{"compound": "orthorhombic S9 Sb4 Sr3", "space_group": "Pna2₁", "method": "HSE06 hybrid DFT", "calculated band gap [eV]": 1.7}
{"compound": "C9H12N4O", "space_group": "P21", "method": "HSE06 hybrid DFT", "calculated band gap [eV]": 4.5}
{"compound": "orthorhombic Al2 Pd5 Zn1", "space_group": "Pbam", "method": "r2SCAN meta-GGA", "calculated band gap [eV]": 0.0}
{"compound": "Ag6Zn3Ga2", "space_group": "P-1", "method": "r2SCAN meta-GGA", "calculated band gap [eV]": 0.0}